CdNpTiO6 [P-31c], Np-237 Moessbauer spectrometry by r²SCAN -> δ_IS (Np, rel. to NpAl2) -60 mm/s
Tl2HgNpBr6 [R3], Np-237 Moessbauer spectrometry by r²SCAN -> δ_IS (Np, rel. to NpAl2) -2 mm/s
K2SrNpSe4 [P2/m], Np-237 Moessbauer spectrometry by r2SCAN+rVV10 -> δ_IS (Np, rel. to NpAl2) 1 mm/s
Np2O5Cl4 [P-1], 237Np Mössbauer spectrum by r2SCAN+rVV10 -> δ_IS (Np, rel. to NpAl2) -64 mm/s, quadrupole coupling eQV_zz at the Np site 244.24 mm/s, electric field gradient (EFG) V_zz at neptunium nuclei 125 ×10²¹ V/m², η_Q(Np) 0.16
LiNpCl6 [C2/m], Np-237 Moessbauer spectrometry by r2SCAN+rVV10 -> δ_IS (Np, rel. to NpAl2) -26 mm/s
NpH2F4 [P2/m], Np-237 Moessbauer spectrometry by r2SCAN+rVV10 -> δ_IS (Np, rel. to NpAl2) -4 mm/s
KPb2NpO6 [C2/m], 237Np Mössbauer spectrum by r²SCAN -> δ_IS (Np, rel. to NpAl2) -81 mm/s, quadrupole coupling eQV_zz at the Np site 175.39 mm/s, electric field gradient (EFG) V_zz at neptunium nuclei 89.6 ×10²¹ V/m², η_Q(Np) 0.53
Cs3NpF7 [Cm], Np-237 Moessbauer spectrometry by r²SCAN -> δ_IS (Np, rel. to NpAl2) -6 mm/s
Rb2YNpSe4 [P2/m], Np-237 Moessbauer spectrometry by r2SCAN+rVV10 -> δ_IS (Np, rel. to NpAl2) 24 mm/s
NpSb3S6 [P21/m], 237Np Mössbauer spectrum by r2SCAN+rVV10 -> δ_IS (Np, rel. to NpAl2) 24 mm/s
NpHI2 [Cm], Np-237 Moessbauer spectrometry by r2SCAN+rVV10 -> δ_IS (Np, rel. to NpAl2) 28 mm/s
Na3LaNp2Te6 [C2/m], Np-237 Moessbauer spectrometry by r2SCAN+rVV10 -> δ_IS (Np, rel. to NpAl2) 24 mm/s
CsNiNpSe3 [P21/m], Np-237 Moessbauer spectrometry by r2SCAN+rVV10 -> δ_IS (Np, rel. to NpAl2) 11 mm/s
In2NpO6 [P42/mnm], 237Np Mössbauer spectrum by r²SCAN -> δ_IS (Np, rel. to NpAl2) -61 mm/s
Ca2NpIr3 [R-3m], Np-237 Moessbauer spectrometry by r²SCAN -> δ_IS (Np, rel. to NpAl2) -44 mm/s
Sr2NpPuO6 [P21/c], Np-237 Moessbauer spectrometry by r²SCAN -> δ_IS (Np, rel. to NpAl2) -11 mm/s
AgMnNpS4 [Imma], Np-237 Moessbauer spectrometry by r²SCAN -> δ_IS (Np, rel. to NpAl2) -4 mm/s
Rb3NpF7 [Cm], Np-237 Moessbauer spectrometry by r²SCAN -> δ_IS (Np, rel. to NpAl2) -6 mm/s
SrBiNpO6 [P-31c], 237Np Mössbauer spectrum by r²SCAN -> δ_IS (Np, rel. to NpAl2) -82 mm/s, quadrupole coupling eQV_zz at the Np site 47.81 mm/s, electric field gradient (EFG) V_zz at neptunium nuclei 24.4 ×10²¹ V/m², η_Q(Np) 0.00
KLiNpTe3 [P21/m], 237Np Mössbauer spectrum by r2SCAN+rVV10 -> δ_IS (Np, rel. to NpAl2) 7 mm/s
Rb3Y3NpSe8 [R-3m], 237Np Mössbauer spectrum by r2SCAN+rVV10 -> δ_IS (Np, rel. to NpAl2) -1 mm/s
NpZn3P3 [P63/mmc], Np-237 Moessbauer spectrometry by r²SCAN -> δ_IS (Np, rel. to NpAl2) 17 mm/s
CsNpOsO6 [Imma], Np-237 Moessbauer spectrometry by r²SCAN -> δ_IS (Np, rel. to NpAl2) -57 mm/s
K4CdNp3O12 [Im-3m], Np-237 Moessbauer spectrometry by r²SCAN -> δ_IS (Np, rel. to NpAl2) -61 mm/s